Calculated properties

C replacing N (C<sub>N</sub>) in c-boron nitride (charge 0, spin 1/2, about C3v symmetry, nucleus: B with 4 N at 1.56 to 1.58 Å, 4.03 Å from the atom with the most spin, mean of 3 alike) was studied in r2SCAN on HSE06 geometries (remark: in a test radical the isotropic part was over 25% off the all-electron value), where its isotropic component of the boron-11 hyperfine interaction equals 3.33 MHz and its ¹¹B anisotropic hyperfine constant b (A∥ = a + 2b) equals 1.78 MHz.